Calculated properties

When Cs2NaVSe4 in P21/m, monoclinic is calculated with r2SCAN+rVV10, the 5p orbital population per Cs atom (occupied states) is 6.0, the band center ε_5p − E_VBM of occupied Cs states is -7.85 eV, the 3d orbital population per V atom (occupied states) is 3.7, the band center ε_3d − E_VBM of occupied V states is -2.09 eV, the 4p orbital population per Se atom (occupied states) is 4.8 and the band center ε_4p − E_VBM of occupied Se states is -1.63 eV. When Cs3CaV2O8 in C2/m, monoclinic is calculated with r2SCAN meta-GGA, the 5p orbital population per Cs atom (occupied states) is 5.9, the occupied Cs 5p band centre relative to EF is -6.27 eV, the 3d orbital population per V atom (occupied states) is 3.0, the occupied V 3d band centre relative to EF is -2.68 eV, the 2p orbital population per O atom (occupied states) is 4.9 and the occupied O 2p band centre relative to EF is -1.67 eV.